| crystal | system | functional | remark | net spin on the atom (in its Voronoi cell) [electrons] |
|---|---|---|---|---|
| silicon | gold at a substitutional site, charge +1, spin 1, about Cs symmetry, nucleus: Au with 4 Si at 2.44 to 2.47 Å, part of the defect and with the most spin | PBEsol on HSE06 geometries | the ground state is unsure | 0.279 |